1. MgPrPtIn₃ (Pmma): MACE-MPA-0 (machine-learned potential) bulk modulus B0 68 GPa
2. Ra2MnF6 (P-3m1), neutral H interstitial, 27-atom cell: PBEsol+SOC total spin magnetic moment of the cell 15.99 μB, largest local magnetic moment (spin contribution) 4.526 μB, highest atom-resolved orbital moment mL in absolute value 0.000 μB